Simulation summary

TiWS₂Se₂ (No. 187), -2.4% biaxial strain parallel to (0001) by rev-vdW-DF2 (remark: doubtful: the average over energy may be far from the value at the Fermi level itself, and can even change the other way) -> density of states within about 0.2 eV of the Fermi energy 0.367 states/eV per atom